Calculated properties

Formula  System  Functional  Remark  ¹⁷O quadrupole coupling constant (C_Q) [MHz]
low-density a-InGaZnO₄ (ρ = 5.24 g/cm³)  O atom (bonded to 1 In, 1 Ga and 1 Zn; 2.74 Å from the defect) at interstitial H (charge -1; as H on metal; nearest metals Zn at 1.6 Å, In at 2.0 Å, Ga at 2.9 Å, Ga at 3.1 Å and In at 3.3 Å)  LAK on r2SCAN geometries  such values missed their lab check; a learned potential made the glass; usually not the lowest form at this charge  5.28